{"compound": "SiCl3OCH(CH2N(CH3)2)(CH3) adsorbed on Ni/Si-terminated NiSi(010) (axes b < a < c)", "method": "detailed balance with unit sticking on optB88-vdW//rev-vdW-DF2", "remark": "the same calculation in rev-vdW-DF2 missed its lab check on binding energies; the surface itself rearranges", "log10 of the desorption rate constant in s⁻¹ at 200 °C": 4.1, "log10 of the desorption rate constant in s⁻¹ at 300 °C": 6.6, "log10 of the desorption rate constant in s⁻¹ at 400 °C": 8.3}
{"compound": "Pt(111) with adsorbed PtF6", "method": "detailed balance with unit sticking on RPBE//rev-vdW-DF2", "remark": "the same calculation in rev-vdW-DF2 missed its lab check on binding energies", "log10 of the desorption rate constant in s⁻¹ at 200 °C": -5.6, "log10 of the desorption rate constant in s⁻¹ at 300 °C": -1.7, "log10 of the desorption rate constant in s⁻¹ at 400 °C": 1.0}
{"compound": "Al(N(CH3)2)2(iPr-amd) adsorbed on Al/Cu-terminated η2-CuAl(001) (axes b < c < a)", "system": "iPr-amd: N,N'-diisopropylacetamidinate", "method": "detailed balance with unit sticking on r2SCAN+rVV10//rev-vdW-DF2", "remark": "the same calculation in rev-vdW-DF2 missed its lab check on binding energies", "log10 of the desorption rate constant in s⁻¹ at 200 °C": -7.1, "log10 of the desorption rate constant in s⁻¹ at 300 °C": -2.0, "log10 of the desorption rate constant in s⁻¹ at 400 °C": 1.5}
{"compound": "EtCpH adsorbed on Al-terminated NiAl(100)", "system": "EtCpH: 1-ethylcyclopentadiene", "method": "detailed balance with unit sticking on rev-vdW-DF2", "remark": "this method missed its lab check on binding energies", "log10 of the desorption rate constant in s⁻¹ at 200 °C": -9.6, "log10 of the desorption rate constant in s⁻¹ at 300 °C": -4.5, "log10 of the desorption rate constant in s⁻¹ at 400 °C": -1.0}
{"compound": "CH3NHCCH adsorbate on Al/Cu-terminated θ-phase CuAl2(101)", "method": "detailed balance with unit sticking on optB88-vdW//rev-vdW-DF2", "remark": "the same calculation in rev-vdW-DF2 missed its lab check on binding energies", "log10 of the desorption rate constant in s⁻¹ at 200 °C": -9.1, "log10 of the desorption rate constant in s⁻¹ at 300 °C": -4.3, "log10 of the desorption rate constant in s⁻¹ at 400 °C": -1.0}
{"compound": "Ru(C6H6)(chd) adsorbed on Al/Ru-terminated RuAl(110)", "system": "chd: 1,3-cyclohexadiene", "method": "detailed balance with unit sticking on optB88-vdW//rev-vdW-DF2", "remark": "the same calculation in rev-vdW-DF2 missed its lab check on binding energies", "log10 of the desorption rate constant in s⁻¹ at 200 °C": 6.2, "log10 of the desorption rate constant in s⁻¹ at 300 °C": 8.1, "log10 of the desorption rate constant in s⁻¹ at 400 °C": 9.4}
{"compound": "SiF2I2/HfSi(210) adsorption system (Si-terminated surface, crystal axes chosen so that b < c < a)", "method": "detailed balance with unit sticking on r2SCAN+rVV10//rev-vdW-DF2", "remark": "the same calculation in rev-vdW-DF2 missed its lab check on binding energies; an adsorbate has partly split", "log10 of the desorption rate constant in s⁻¹ at 200 °C": -3.6, "log10 of the desorption rate constant in s⁻¹ at 300 °C": -0.2, "log10 of the desorption rate constant in s⁻¹ at 400 °C": 2.3}
{"compound": "CH3C(CH3)NH adsorbed on the Al-terminated Ni2Al3(10-11) surface", "method": "detailed balance with unit sticking on optB88-vdW//rev-vdW-DF2", "remark": "the same calculation in rev-vdW-DF2 missed its lab check on binding energies", "log10 of the desorption rate constant in s⁻¹ at 200 °C": -6.2, "log10 of the desorption rate constant in s⁻¹ at 300 °C": -1.9, "log10 of the desorption rate constant in s⁻¹ at 400 °C": 1.1}
{"compound": "ZrCpCl3 adsorbed on Si-terminated ZrSi2(021) (axes c < a < b)", "method": "detailed balance with unit sticking on optB88-vdW//rev-vdW-DF2", "remark": "the same calculation in rev-vdW-DF2 missed its lab check on binding energies", "log10 of the desorption rate constant in s⁻¹ at 200 °C": 2.1, "log10 of the desorption rate constant in s⁻¹ at 300 °C": 4.8, "log10 of the desorption rate constant in s⁻¹ at 400 °C": 6.7}
{"compound": "CH3NH2 adsorbed on Si/Ti-terminated Ti5Si3(0001)", "method": "detailed balance with unit sticking on rev-vdW-DF2", "remark": "this method missed its lab check on binding energies; the program warned about an electronic state", "log10 of the desorption rate constant in s⁻¹ at 200 °C": 2.3, "log10 of the desorption rate constant in s⁻¹ at 300 °C": 4.7, "log10 of the desorption rate constant in s⁻¹ at 400 °C": 6.3}
{"compound": "Rh(100) with adsorbed Al(CH3)3", "method": "detailed balance with unit sticking on optB88-vdW//rev-vdW-DF2", "remark": "the same calculation in rev-vdW-DF2 missed its lab check on binding energies", "log10 of the desorption rate constant in s⁻¹ at 200 °C": -3.7, "log10 of the desorption rate constant in s⁻¹ at 300 °C": 0.3, "log10 of the desorption rate constant in s⁻¹ at 400 °C": 3.0}
{"compound": "SiH2I2 adsorbed on the Si-terminated Mo5Si3(110) surface", "method": "detailed balance with unit sticking on optB88-vdW//rev-vdW-DF2", "remark": "the same calculation in rev-vdW-DF2 missed its lab check on binding energies; some starts fell apart, so it may be short-lived", "log10 of the desorption rate constant in s⁻¹ at 200 °C": -2.9, "log10 of the desorption rate constant in s⁻¹ at 300 °C": 0.6, "log10 of the desorption rate constant in s⁻¹ at 400 °C": 3.0}